First-principles data

* monoclinic Co₂CdMgLi₄N₄ (space group Pm): HSE06 (remark: not the ground state; doubtful: the cell and its end members may not have kept one structure) energy of mixing ΔE_mix (reference states: Li₂MgCoN₂ and Li₂CdCoN₂, both in space group R3m) -152.5 meV/atom